DFT results

* PtPd4 (space group No. 166): r2SCAN+SOC orbital moments (spins along c, Pt) 0.080 μB, orbital moments (spins along a, Pt) 0.131 μB
* BiPd14Cr (space group No. 123): r2SCAN+SOC orbital moments (spins along c, Cr) 0.024 μB, orbital moments (spins along a, Cr) 0.034 μB
* Ru2Mn (space group No. 12): r2SCAN+SOC orbital moments (spins along [0.11 1 0.28], Mn) 0.031 μB, orbital moments (spins along [0.14 1 −0.85], Mn) 0.028 μB
* Ti2CaS4 (space group No. 12): r2SCAN+SOC orbital moments (spins along [−0.08 0 1], Ti) -0.016 μB, orbital moments (spins along b, Ti) -0.016 μB
* Al5Rh4Mn (space group No. 123): r2SCAN+SOC orbital moments (spins along c, Mn) 0.029 μB, orbital moments (spins along a, Mn) 0.008 μB
* La2Co2SiC (space group Immm): r2SCAN+SOC orbital moments (spins along [1 −3 0], Co) 0.042 μB, orbital moments (spins along [1 0.15 0], Co) 0.045 μB
* CoV2S4 (space group C2/m): r2SCAN+SOC orbital moments (spins along [0.98 0 1], Co) 0.086 μB, orbital moments (spins along [0.98 0 1], V) -0.024 μB
* Ag2PdCr2O6 (space group C2/m): r2SCAN+SOC orbital moments (spins along [103], Cr) -0.024 μB, orbital moments (spins along [1 0 −0.02], Cr) -0.022 μB
* AlRh6Cr (space group No. 123): r2SCAN+SOC orbital moments (spins along c, Cr) 0.011 μB, orbital moments (spins along a, Cr) 0.017 μB
* CoMnLaP2 (space group No. 119): r2SCAN+SOC orbital moments (spins along c, Mn) 0.007 μB, orbital moments (spins along c, Co) 0.074 μB, orbital moments (spins along [1 −1 0], Mn) 0.022 μB
* Al4RhNi15 (space group No. 123): r2SCAN+SOC orbital moments (spins along c, Rh) 0.061 μB, orbital moments (spins along a, Rh) 0.077 μB
* Pt12FeMn3 (space group No. 123): r2SCAN+SOC orbital moments (spins along c, Fe) 0.067 μB, orbital moments (spins along a, Fe) 0.060 μB
* CoPt5 (space group Amm2): r2SCAN+SOC orbital moments (spins along a, Co) 0.029 μB, orbital moments (spins along c, Co) 0.059 μB
* HfTiCl6 (space group P-31c): r2SCAN+SOC orbital moments (spins along [120], Ti) -0.020 μB, orbital moments (spins along [1 0 −0.63], Ti) -0.024 μB
* In3MnRb3Br8 (space group No. 166): r2SCAN+SOC orbital moments (spins along c, Mn) 0.013 μB, orbital moments (spins along a, Mn) 0.012 μB
* Ga3Ru2Co (space group No. 123): r2SCAN+SOC orbital moments (spins along a, Co) 0.045 μB, orbital moments (spins along a, Ru) 0.009 μB
* Mn2TiHf (space group No. 123): r2SCAN+SOC orbital moments (spins along c, Hf) -0.111 μB, orbital moments (spins along a, Hf) -0.068 μB, orbital moments (spins along a, Ti) -0.026 μB
* Fe2ScGe2 (space group No. 139): r2SCAN+SOC orbital moments (spins along c, Fe) 0.062 μB, orbital moments (spins along a, Sc) 0.016 μB, orbital moments (spins along a, Fe) 0.062 μB
* FeW2V5 (space group No. 139): r2SCAN+SOC orbital moments (spins along c, Fe) 0.045 μB
* CrAg2TlF8 (space group No. 10): r2SCAN+SOC orbital moments (spins along [−0.86 0 1], Cr) -0.028 μB, orbital moments (spins along [1 0 0.80], Cr) -0.030 μB
* Pt8Pd2Rh (space group No. 12): r2SCAN+SOC orbital moments (spins along [0.14 0 1], Rh) -0.003 μB, orbital moments (spins along [0.14 0 1], Pd) -0.007 μB, orbital moments (spins along [1 0 −0.14], Rh) 0.001 μB, orbital moments (spins along [1 0 −0.14], Pd) -0.005 μB
* PdNiBa2 (space group No. 160): r2SCAN+SOC orbital moments (spins along c, Ni) 0.050 μB, orbital moments (spins along c, Pd) 0.011 μB, orbital moments (spins along [1 −1 0], Ni) 0.020 μB, orbital moments (spins along [1 −1 0], Pd) 0.005 μB
* Cu4Pd4Ni (space group No. 139): r2SCAN+SOC orbital moments (spins along c, Pd) 0.002 μB, orbital moments (spins along a, Pd) -0.001 μB
* GaCr2V3 (space group No. 123): r2SCAN+SOC orbital moments (spins along c, Cr) -0.006 μB, orbital moments (spins along a, Cr) -0.005 μB
* Rh6CrMg (space group No. 123): r2SCAN+SOC orbital moments (spins along c, Cr) 0.020 μB, orbital moments (spins along a, Cr) 0.015 μB
* IrCoZr3 (space group No. 12): r2SCAN+SOC orbital moments (spins along b, Co) 0.018 μB, orbital moments (spins along [0.95 0 1], Co) 0.023 μB, orbital moments (spins along [0.95 0 1], Ir) 0.004 μB
* Sc2CoCu2 (space group I4/mmm): r2SCAN+SOC orbital moments (spins along c, Sc) -0.006 μB
* ScFe2Pt9 (space group P4/mmm): r2SCAN+SOC orbital moments (spins along c, Fe) 0.059 μB, orbital moments (spins along a, Fe) 0.049 μB
* Ni10HfSr (space group No. 47): r2SCAN+SOC orbital moments (spins along a, Hf) -0.011 μB, orbital moments (spins along b, Hf) -0.013 μB
* MnBaCl4 (space group No. 141): r2SCAN+SOC orbital moments (spins along c, Mn) 0.004 μB, orbital moments (spins along a, Mn) 0.005 μB
* Al2PdCo (space group No. 123): r2SCAN+SOC orbital moments (spins along c, Co) 0.024 μB, orbital moments (spins along a, Co) 0.036 μB
* ZnNi4Co2 (space group No. 12): r2SCAN+SOC orbital moments (spins along [1 0 −0.47], Co) 0.082 μB, orbital moments (spins along [0.34 0 1], Co) 0.071 μB